Q: What does r2SCAN meta-GGA give for neutral V_La in CaLaSn in P6_3/mmc (36 atoms/cell)?
A: The density of states within about 0.4 eV of the Fermi level is 0.584 states/eV per atom.

Task: estimate the GGA-PBEsol result for NbSi2 (niobium disilicide) in P3_212 (remark: doubtful: the average over energy may be far from the value at the Fermi level itself, and can even change the other way).
Answer: density of states within about 0.4 eV of the Fermi level 0.326 states/eV per atom

Task: estimate the r2SCAN meta-GGA result for Pt3CuAl4 in R3.
Answer: density of states within about 0.4 eV of the Fermi level 0.205 states/eV per atom

Task: estimate the GGA-PBEsol result for neutral V_Th in Cu2Th in P6/mmm (36 atoms/cell).
Answer: density of states within about 0.4 eV of the Fermi level 0.716 states/eV per atom